DFT results

Within HSE06 hybrid DFT, triclinic RbCO2N4 [#2] is found to have a theoretical minimum direct band gap of 2.95 eV, a crystal density of 2.21 g/cm^3 and a signed distance to the hull of all other phases (positive above) of 710 meV/atom.
Within r2SCANh, trigonal YSc2N3 [#164] is found to have a theoretical minimum direct band gap of 1.71 eV, a crystal density of 4.93 g/cm^3 and a signed distance to the hull of all other phases (positive above) of 56 meV/atom.
Within HSE06 hybrid DFT, monoclinic Cs2ZrCl4F2 [#12] is found to have a theoretical minimum direct band gap of 5.11 eV.
Within r2SCAN0, Sr2AlTaO6 [P4/mmm] is found to have a theoretical minimum direct band gap of 4.18 eV, a theoretical electronic band gap E_g with SOC included of 3.57 eV, a crystal density of 6.72 g/cm^3 and a signed distance to the hull of all other phases (positive above) of 61 meV/atom.